| crystal | system | method | remark | result |
|---|---|---|---|---|
| amorphous In-Zn oxide (In:Zn = 5:1) | O atom (bonded to 2 In and 1 Zn; to 3 In and 1 Zn without the defect; 2.15 Å from the defect) at an O vacancy (charge +2; the missing O was bonded to 2 In and 1 Zn; nearest metals Zn at 2.1 Å, In at 2.5 Å, In at 2.5 Å, Zn at 2.6 Å and In at 3.4 Å) | r2SCAN meta-GGA | such values missed their lab check; a learned potential made the glass; the sign means little, as η is near 1 | ¹⁷O quadrupolar coupling constant C_Q -3.41 MHz; electric-field-gradient (EFG) asymmetry η 0.93 |
| a-InGaO (In:Ga = 1:5) | O atom (bonded to 3 Ga at 1.83 to 1.93 Å), sample 6, generated by quenching, no defect introduced | HSE06 on r2SCAN geometries | such values missed their lab check; a learned potential made the glass | ¹⁷O quadrupolar coupling constant C_Q 5.40 MHz |
| a-GaZnO (Ga:Zn = 1:1) | O atom (bonded to 2 Ga and 1 Zn; 3.49 Å from the defect) at interstitial H (charge +1; as a hydroxyl; nearest metals Ga at 2.4 Å, Ga at 2.5 Å, Zn at 2.8 Å, Zn at 2.8 Å and Ga at 3.0 Å) | HSE06 on r2SCAN geometries | such values missed their lab check; a learned potential made the glass | ¹⁷O quadrupolar coupling constant C_Q 5.65 MHz |
| amorphous multicomponent oxide with In, Ga and Zn cations in a mole ratio of 2:1:2 | O atom (bonded to 2 In and 2 Zn; 3.53 Å from the defect) at an O vacancy holding one H (charge +1; as H on metal; the missing O was bonded to 2 Ga and 1 Zn; nearest metals Ga at 1.7 Å, Zn at 2.1 Å, Ga at 2.8 Å, Zn at 2.9 Å and In at 3.4 Å) | r2SCAN meta-GGA | such values missed their lab check; a learned potential made the glass; includes a lasting rearrangement of the glass | ¹⁷O quadrupolar coupling constant C_Q 4.01 MHz; electric-field-gradient (EFG) asymmetry η 0.63 |
| amorphous multicomponent oxide with In, Ga and Zn cations in a mole ratio of 1:2:1 | O atom (bonded to 2 Ga and 1 Zn at 1.83 to 1.95 Å), sample 5, generated by quenching, no defect introduced | HSE06 on r2SCAN geometries | such values missed their lab check; a learned potential made the glass | ¹⁷O quadrupolar coupling constant C_Q 4.81 MHz |
| amorphous InGaZnO4 (cooled at 3 K/ps) | O atom (bonded to 1 In, 1 Ga and 1 Zn; 3.56 Å from the defect) at an O vacancy with one H 2.1 Å away (charge -1; as H on metal; the missing O was bonded to 2 In, 1 Ga and 1 Zn; the metals nearest to the vacant site are In at 1.3 Å, In at 2.1 Å, Ga at 2.3 Å, Zn at 2.7 Å and Ga at 3.4 Å) | HSE06 on r2SCAN geometries | such values missed their lab check; a learned potential made the glass; metals trap two of the electrons, and in HSE06 such forms are almost never as stable as charge +1 | ¹⁷O quadrupolar coupling constant C_Q 5.32 MHz |
| amorphous multicomponent oxide with In, Ga and Zn cations in a mole ratio of 1:3:6 | O atom (bonded to 3 In and 1 Zn; 3.42 Å from the defect) at interstitial H (charge -1; as H on metal; nearest metals Zn at 1.6 Å, Zn at 1.8 Å, Ga at 2.5 Å, Zn at 3.1 Å and In at 3.2 Å) | LAK on r2SCAN geometries | such values missed their lab check; a learned potential made the glass; usually not the lowest form at this charge | ¹⁷O quadrupolar coupling constant C_Q 3.60 MHz |
| a-GaZnO (Ga:Zn = 1:2) | O atom (bonded to 2 Ga and 1 Zn; to 2 Ga and 2 Zn without the defect; 1.22 Å from the defect) at an O vacancy with one H 2.1 Å away (charge +1; as H on metal; the missing O was bonded to 3 Ga; the metals nearest to the vacant site are Ga at 1.9 Å, Ga at 2.2 Å, Ga at 2.4 Å, Zn at 2.6 Å and Zn at 2.7 Å) | LAK on r2SCAN geometries | such values missed their lab check; a learned potential made the glass | ¹⁷O quadrupolar coupling constant C_Q 4.44 MHz |
| amorphous In-Ga-Zn oxide (In:Ga:Zn = 10:1:1) | O atom (bonded to 2 In and 1 Ga; 3.47 Å from the defect) at an O vacancy holding one H (charge -1; as H on metal; the missing O was bonded to 3 In and 1 Ga; nearest metals In at 1.8 Å, Ga at 1.9 Å, In at 2.4 Å, In at 2.8 Å and In at 3.4 Å) | HSE06 on r2SCAN geometries | such values missed their lab check; a learned potential made the glass; it may ionize in a larger cell; metals trap two of the electrons, and in HSE06 such forms are almost never as stable as charge +1 | ¹⁷O quadrupolar coupling constant C_Q 4.17 MHz |
| amorphous In-Ga-Zn oxide (In:Ga:Zn = 1:3:2) | O atom (bonded to 1 In and 2 Zn; 3.46 Å from the defect) at interstitial H (charge -1; as a hydroxyl; nearest metals Zn at 2.6 Å, Zn at 2.7 Å, Ga at 2.7 Å, In at 2.8 Å and Ga at 2.9 Å) | LAK on r2SCAN geometries | such values missed their lab check; a learned potential made the glass; metals trap two of the electrons, and in HSE06 such forms are almost never as stable as charge +1 | ¹⁷O quadrupolar coupling constant C_Q 4.68 MHz |
| amorphous In-Ga oxide (In:Ga = 1:1) | O atom (bonded to 3 In and 1 Ga; 2.48 Å from the defect) at interstitial H (charge -1; as H on metal; nearest metals Ga at 1.5 Å, In at 2.0 Å, In at 2.8 Å, Ga at 3.1 Å and In at 3.5 Å) | HSE06 on r2SCAN geometries | such values missed their lab check; a learned potential made the glass; usually not the lowest form at this charge | ¹⁷O quadrupolar coupling constant C_Q -2.60 MHz |
| a-InZnO (In:Zn = 2:1) | O atom (bonded to 2 In and 1 Zn; 3.48 Å from the defect) at an O vacancy (charge 0; the missing O was bonded to 3 In and 1 Zn; nearest metals In at 1.6 Å, In at 2.1 Å, In at 2.4 Å, Zn at 2.7 Å and In at 3.7 Å) | LAK on r2SCAN geometries | such values missed their lab check; a learned potential made the glass; it may ionize in a larger cell | ¹⁷O quadrupolar coupling constant C_Q 4.11 MHz |
| amorphous multicomponent oxide with In, Ga and Zn cations in a mole ratio of 1:4:1 | O atom (neighbours Ga at 1.93 Å (which has 3 O), Ga at 1.93 Å (4 O), Zn at 1.96 Å (4 O), In at 2.53 Å (6 O); 2.78 Å from the defect) at an O vacancy holding one H (charge +1; as H on metal; the missing O was bonded to 1 In, 2 Ga and 1 Zn; nearest metals Ga at 1.8 Å, In at 2.3 Å, Ga at 2.8 Å, Zn at 2.9 Å and Zn at 3.2 Å) | r2SCAN meta-GGA | such values missed their lab check; a learned potential made the glass; the sign means little, as η is near 1 | ¹⁷O quadrupolar coupling constant C_Q 2.78 MHz; electric-field-gradient (EFG) asymmetry η 0.98 |
| a-InGaO (In:Ga = 2:1) | O atom (bonded to 4 In at 2.14 to 2.25 Å), sample 6, generated by quenching, no defect introduced | HSE06 on r2SCAN geometries | such values missed their lab check; a learned potential made the glass; the sign means little, as η is near 1 | ¹⁷O quadrupolar coupling constant C_Q 2.05 MHz |
| a-GaZnO (Ga:Zn = 2:1) | O atom (bonded to 2 Ga; 1.65 Å from the defect) at interstitial H (charge +1; as a hydroxyl; nearest metals Zn at 2.3 Å, Ga at 2.4 Å, Zn at 2.5 Å, Ga at 2.7 Å and Ga at 3.2 Å) | r2SCAN meta-GGA | such values missed their lab check; a learned potential made the glass; includes a lasting rearrangement of the glass | ¹⁷O quadrupolar coupling constant C_Q -4.20 MHz; electric-field-gradient (EFG) asymmetry η 0.87 |
| amorphous In-Zn oxide (In:Zn = 1:2) | O atom (bonded to 2 In and 2 Zn; 3.26 Å from the defect) at interstitial H (charge -1; as a hydroxyl; nearest metals Zn at 2.5 Å, Zn at 2.7 Å, In at 2.8 Å, Zn at 2.8 Å and In at 3.1 Å) | r2SCAN meta-GGA | such values missed their lab check; a learned potential made the glass; it may ionize in a larger cell; metals trap two of the electrons, and in HSE06 such forms are almost never as stable as charge +1; includes a lasting rearrangement of the glass | ¹⁷O quadrupolar coupling constant C_Q -1.98 MHz; electric-field-gradient (EFG) asymmetry η 0.43 |
| a-GaZnO (Ga:Zn = 5:1) | O atom (bonded to 2 Ga and 1 Zn; 3.11 Å from the defect) at interstitial H (charge +1; as a hydroxyl; nearest metals Ga at 2.4 Å, Zn at 2.6 Å, Ga at 2.6 Å, Zn at 3.1 Å and Ga at 3.1 Å) | r2SCAN meta-GGA | such values missed their lab check; a learned potential made the glass; includes a lasting rearrangement of the glass | ¹⁷O quadrupolar coupling constant C_Q 6.02 MHz; electric-field-gradient (EFG) asymmetry η 0.57 |
| a-GaZnO (Ga:Zn = 1:5) | O atom (of a hydroxyl; neighbours Zn at 1.97 Å (which has 4 O), Zn at 2.06 Å (3 O), Zn at 2.36 Å (5 O); H at 0.984 Å; 0.98 Å from the defect) at interstitial H (charge -1; as a hydroxyl; nearest metals Zn at 2.5 Å, Zn at 2.6 Å, Zn at 2.7 Å, Zn at 2.8 Å and Zn at 2.9 Å) | HSE06 on r2SCAN geometries | such values missed their lab check; a learned potential made the glass; metals trap two of the electrons, and in HSE06 such forms are almost never as stable as charge +1; includes a lasting rearrangement of the glass | ¹⁷O quadrupolar coupling constant C_Q -5.74 MHz; electric-field-gradient (EFG) asymmetry η 0.53 |
| amorphous Ga₂O₃ | O atom (bonded to 3 Ga; 3.43 Å from the defect) (the lower in coupling of 2 such) at interstitial H (charge -1; as H on metal; nearest metals Ga at 1.7 Å, Ga at 1.8 Å, Ga at 2.6 Å, Ga at 2.9 Å and Ga at 3.2 Å) | r2SCAN meta-GGA | such values missed their lab check; a learned potential made the glass; usually not the lowest form at this charge | ¹⁷O quadrupolar coupling constant C_Q 4.04 MHz; electric-field-gradient (EFG) asymmetry η 0.31 |
| a-InGaO (In:Ga = 1:2) | O atom (bonded to 1 In and 2 Ga; 2.62 Å from the defect) at an O vacancy (charge 0; the missing O was bonded to 3 Ga; nearest metals Ga at 1.5 Å, Ga at 1.5 Å, Ga at 2.4 Å, Ga at 3.0 Å and Ga at 3.0 Å) | r2SCAN meta-GGA | such values missed their lab check; a learned potential made the glass | ¹⁷O quadrupolar coupling constant C_Q 4.58 MHz; electric-field-gradient (EFG) asymmetry η 0.07 |
| amorphous multicomponent oxide with In, Ga and Zn cations in a mole ratio of 2:1:1 | O atom (bonded to 3 In; 3.60 Å from the defect) at an O vacancy holding two H (charge 0; as two H on metals; the missing O was bonded to 3 In; nearest metals In at 1.9 Å, In at 2.1 Å, In at 2.3 Å, In at 3.1 Å and Ga at 3.4 Å) | HSE06 on r2SCAN geometries | such values missed their lab check; a learned potential made the glass | ¹⁷O quadrupolar coupling constant C_Q 4.36 MHz |
| amorphous In-Ga-Zn oxide (In:Ga:Zn = 3:1:2) | O atom (bonded to 1 In, 2 Ga and 2 Zn; to 1 In, 2 Ga and 1 Zn without the defect; 3.44 Å from the defect) at an O vacancy with one H 3.3 Å away (charge -1; as H on metal; the missing O was bonded to 3 In and 1 Zn; the metals nearest to the vacant site are In at 1.7 Å, In at 2.1 Å, In at 2.5 Å, In at 2.7 Å and Zn at 3.7 Å) | HSE06 on r2SCAN geometries | such values missed their lab check; a learned potential made the glass; it may ionize in a larger cell; metals trap two of the electrons, and in HSE06 such forms are almost never as stable as charge +1 | ¹⁷O quadrupolar coupling constant C_Q 3.35 MHz |
| amorphous multicomponent oxide with In, Ga and Zn cations in a mole ratio of 2:1:3 | O atom (bonded to 1 In and 4 Zn at 1.90 to 2.25 Å), sample 4, generated by quenching, no defect introduced | r2SCAN meta-GGA | such values missed their lab check; a learned potential made the glass; the sign means little, as η is near 1 | ¹⁷O quadrupolar coupling constant C_Q 1.11 MHz; electric-field-gradient (EFG) asymmetry η 0.98 |
| amorphous In-Zn oxide (In:Zn = 1:1) | O atom (bonded to 3 In and 1 Zn; to 4 In and 1 Zn without the defect; 2.73 Å from the defect) at an O vacancy (charge +2; the missing O was bonded to 4 In; nearest metals In at 2.2 Å, In at 2.3 Å, In at 2.4 Å, In at 2.8 Å and Zn at 3.2 Å) | LAK on r2SCAN geometries | such values missed their lab check; a learned potential made the glass | ¹⁷O quadrupolar coupling constant C_Q -2.73 MHz |